Formula; Symmetry; Case; Method; Result
trigonal MoHfSi2C4; No. 156; -; SOGGA11; volume 12.3 Å³/atom
tetragonal Al2GaInN4; No. 121; +1.2% biaxial strain in the (001) plane; DFT (PBEsol); computed band gap 1.85 eV